At the r2SCAN meta-GGA level, cubic Sc$_{4}$PtSb$_{4}$ (scandium platinum antimonide) [P$\bar{4}$3m] shows a net magnetization of 0.0 μB per atom.